Calculations on a neutral missing Ru atom in Ga2InRuSc4 (space group R-3m, No. 166) (32-atom supercell) with r2SCAN yield a density of states within about 0.4 eV of the Fermi level of 0.433 states/eV per atom. With HSEsol, we obtain for Nb2PtSi2 (space group P4/mbm) a density of states within about 0.4 eV of the Fermi level of 0.417 states/eV per atom. Calculations on a neutral missing O atom in zircon-type CrLuO4 (36-atom supercell) with r2SCAN yield a density of states within about 0.4 eV of the Fermi level of 0.334 states/eV per atom, a spin polarisation near the Fermi level of 99.97 %, a net spin moment of the cell of 8 μB and a largest spin moment on one atom of 1.950 μB. Calculations on neutral Mg on the Zr site (site 2 of 2) in MgNZr3 (space group Pmmm, No. 47) (30-atom supercell) with HISS yield a density of states within about 0.4 eV of the Fermi level of 0.428 states/eV per atom. With r2SCAN, we obtain for Zr substituting for W (site 1 of 2) in TaW2MoP4 (space group P3m1) (1 in 8) a density of states within about 0.4 eV of the Fermi level of 0.375 states/eV per atom. With HSE06, we obtain for a neutral missing Zr atom (site 1 of 2) in N2TiZr (space group P-3m1, No. 164) (48-atom supercell) a density of states within about 0.4 eV of the Fermi level of 0.285 states/eV per atom. With GFN1-xTB (tight binding), we obtain for Mg at the Nb position in 1T-NbS2 (space group P-3m1, No. 164) (25% Mg substitution) (remark: doubtful: it relaxed to a cell whose proportions differ from the given one's by over 8%) a density of states within about 0.4 eV of the Fermi level of 0.842 states/eV per atom. With r2SCAN, we obtain for C at the B position in BMg2 (space group C2/m, No. 12) (1 of 18 replaced) a density of states within about 0.4 eV of the Fermi level of 0.280 states/eV per atom. Calculations on Sn at the Si position in Si3Ti5 (space group P63/mcm, No. 193) (1 of 12 replaced) with HISS yield a density of states within about 0.4 eV of the Fermi level of 0.392 states/eV per atom. With HSE06, we obtain for a neutral Pd vacancy (11-fold site) in TiPd5Si (space group P4/mmm) (28-atom cell) a density of states within about 0.4 eV of the Fermi level of 0.401 states/eV per atom. Calculations on BiPSc2 (space group P63/mmc, No. 194) with r2SCAN yield a density of states within about 0.4 eV of the Fermi level of 0.428 states/eV per atom. Calculations on Pb substituting for Al (next to 1 Al and 11 Cu) in Cu8Al3 (space group C2/m) (11.1% Pb) with HSE06 yield a density of states within about 0.4 eV of the Fermi level of 0.214 states/eV per atom.